DFT results

crystal  system  theory  remark  result
α-cristobalite SiO2(101) with 4.9 single silanols per nm²  band of the antisymmetric C-H stretch of CH2 bonded to C and Si (mixed with the antisymmetric C-H stretch of CH2 bonded to two C; one mode per cell) at the reacting site after the step O-H* + Si(nPr)Cl3 → O-Si(nPr)Cl2* + HCl, 1.6 nm² cell  DFT (PBEsol)  the product may have lower forms  mean internuclear distance r of the bonds taking part in the stretch 1.107 Å
clean Si(100)-p(2×2) with buckled dimers  band of the Mo-O stretch of O bonded to Mo (one mode per cell) at the reacting site after the step MoO2Cl2 → MoO2Cl* + Cl*, slab model with a cell area of 1.2 nm²  r2SCAN+rVV10  the product may have lower forms  mean internuclear distance r of the bonds taking part in the stretch 1.665 Å; bond-projected interatomic force constant in Cartesian coordinates 51.5 eV/Å²